Task: estimate the r2SCAN result for Ba3SrAu2O (P1) (remark: doubtful: it includes the strain energy of another functional's geometry).
Answer: formation energy -1.2 eV per atom

Q: What does MACE-MPA-0 (machine-learned potential) give for tetragonal GdHgAsO (P4/nmm) (remark: without LO-TO splitting)?
A: The highest zone-center phonon is 381 cm⁻¹.

Q: What does HSE06 give for orthorhombic Ba4CuAgSi6 (Fmm2)?
A: The volume is 26 Å³ per atom.

Q: What does LAK give for Pb4HgS5 (I4)?
A: The volume is 28 Å³ per atom.

Task: estimate the PET-OMat-S (machine-learned potential) result for rhombohedral Ca2TiRh3 (R-3m).
Answer: elastic constant C44 22.80 GPa, Poisson's ratio (Hill average) 0.337, longitudinal speed of sound in a polycrystal 4.793 km/s, transverse speed of sound in a polycrystal 2.375 km/s and elastic Debye temperature 299.4 K

Task: estimate the LDA result for tetragonal W3Ru2Ni (P4/mmm).
Answer: density of states within about 0.2 eV of the Fermi level 0.897 states/eV per atom

Q: What does LDA give for orthorhombic CH3GeNO (Pnma)?
A: The hole mass (harmonic mean over directions) is 2.862 m_e.

Q: What does PBEsol give for cubic Ru7Co (Fm-3m) (under biaxial strain of -0.8% in the (001) plane)?
A: The volume is 13 Å³ per atom.